| Compound | System | Theory | Remark | Binding energy, positive = bound, referenced to 2 separate F interstitial atoms 6.3 Å into the amorphous InGaZnO4, at EF = EV(a-InGaZnO4) [eV] | Interstitial-F binding energy (positive if bound) relative to 2 separate F_i 6.3 Å into amorphous InGaZnO4, Fermi energy at the a-InGaZnO4 gap center [eV] | Energy gained by binding 2 separate interstitial F atoms from 6.3 Å into a-InGaZnO4 (positive if bound), EF at the bottom of the a-InGaZnO4 conduction band [eV] |
|---|---|---|---|---|---|---|
| an O vacancy with added 2 F near the interface of amorphous Al2O3 on amorphous InGaZnO4 | 1.6 Å into the amorphous InGaZnO4 from interface 2 | r2SCAN meta-GGA | one site in one model; includes a wider rearrangement of the stack; a lower structure may be missing; not checked against measurements | -0.33 | 1.22 | 1.22 |